Compound & Symmetry & System & Functional & Remark & Result \\
\hline
Si & Fd-3m & cleavage through a sheet of Ge on Si sites in the (111) plane, 7.8 Ge per nm² or 1 per primitive cell of the plane, neutral cell, cut between atomic planes 2.36 Å apart & PBEsol on rescaled r2SCAN geometries & not checked against measurements & change in the rigid work of separation per Ge atom (from the pure crystal's) -0.18 eV; peak traction (in rigid separation, estimated at r2SCAN's peak opening) 20.0 GPa; relative change in the peak traction (from the pure crystal's, estimated at r2SCAN's peak opening) -6.5 % \\
elemental ruthenium (Ru) & #194 & (0001) cleavage through a layer of substitutional Ge on Ru sites, germanium sheet concentration 3.95/nm², equivalent to 1 in every 4 primitive planar cells, neutral supercell, split at an interlayer distance of 2.13 Å & r2SCAN & not checked against measurements; r2SCAN probably overstates the clean faces' magnetism & change in the rigid work of separation per Ge atom (from the pure crystal's) -1.69 eV; peak traction (in rigid separation) 33.5 GPa; relative change in the peak traction (from the pure crystal's) -15.5 % \\